crystal; space group; system; method; result
RbCsBr5Cl; Pmc21; nonmagnetic calculation; r²SCAN+rVV10; "mass per unit volume 3.91 g/cm3; cohesive energy 2.44 eV atom⁻¹"
In2ZnTe4; I-4; -; DD-r²SCANH with spin-orbit coupling; DD-r2SCANH minimum direct gap minus fundamental gap 0.00 eV
Tl2I3Br; I4mm; -; G0W0 from r²SCAN (with r²SCAN's spin-orbit coupling added); "calculated smallest direct gap from G0W0 with spin-orbit coupling 2.89 eV; calculated ΔEg (direct minus fundamental, SOC-corrected G0W0) 0.26 eV"
Ni3N; P6322; -; r²SCAN; average volume per atom 9.6 Å3/atom
CaWP2; P63/mmc; -; r²SCAN+rVV10; formation enthalpy -0.80 eV atom⁻¹
antiferroelectric NaCN; -; gap: HSE06, wavelength: 589, thickness: 500; r²SCAN with independent particles and HSE06's gap; high-frequency dielectric constant ε∞ in the independent-particle approximation 2.34
InAgSe2; R-3m; -; PBEsol with the coupling to phonons; electronic specific heat coefficient γ 8.34 mJ/(mol K²)
Pt2PdS6; P21/c; -; HSE; calculated Eg 2.28 eV
CsSiPTe; Cc; -; r²SCAN+rVV10; average volume per atom 35.2 Å3/atom
IrCaRbH6; P63mc; -; r²SCAN; magnetic moment 0.00 μB per atom
AgLi3Se2; Ibam; -; a calculation of effective masses (r²SCAN on HSE06's structure, without spin-orbit coupling); "r²SCAN mean hole effective mass mh* 0.74 m₀; DOS effective mass of electrons mde 0.78 m₀; smallest principal value of the conduction-band effective mass tensor 0.38 m₀; heaviest principal electron mass 0.50 m₀; splitting between the lowest and next conduction bands at the conduction band minimum 0.16 eV; hole DOS mass 0.93 m₀"
SnSrS3; Pnma; -; r²SCAN; "DOS effective mass of electrons mde 1.26 m₀; smallest principal value of the conduction-band effective mass tensor 0.33 m₀; heaviest principal electron mass 1.53 m₀; splitting between the lowest and next conduction bands at the conduction band minimum 0.25 eV; hole DOS mass 3.15 m₀; hole effective mass in the lightest direction 0.68 m₀"
Nb2Na2TeS3; R3m; -; r²SCAN; formation enthalpy -1.22 eV atom⁻¹
URb4O5; I4; temperature: 300; Boltzmann equation in PET-OMat, on a structure that the potential relaxed and DFT didn't; "average κL at room temperature (MLIP, BTE) 1.62 W/(m K); phonon thermal conductivity in the direction of highest conductivity at room temperature from Boltzmann transport calculations with an ML potential 1.74 W/(m K); κL along the lowest-κ direction at room temperature (MLIP, BTE) 1.38 W/(m K); lattice thermal conductivity anisotropy ratio κ_max/κ_min at room temperature (BTE, machine-learned potential) 1.27; isotropic average of κl at room temperature in the absence of isotopic disorder (MLFF-based Boltzmann transport calculation) 1.63 W/(m K); average phonon linewidth-to-frequency ratio at room temperature from the Boltzmann transport equation with a machine-learned interatomic potential 5.6 %"
ZnNiC4N4; Cccm; nonmagnetic calculation; r²SCAN; formation enthalpy 0.19 eV atom⁻¹
TaHg4Cl6; C2/m; -; r²SCAN+rVV10; intermediate principal plasma energy normalized to the largest 0.98